Simulation summary

Zr2Rh6B (Fm-3m) was studied in DFT (r2SCAN), where its interband ε2 at 3 eV equals 28 and its interband ε2 at 5 eV equals 10.